F interstitial at the (011) twin boundary of MnP-type NiSi, solute coverage 1.51 atoms/nm² by PBEsol (remark: not checked against measurements) -> ΔE_seg, most stable site, referenced to the like site in bulk NiSi (negative for binding) -0.45 eV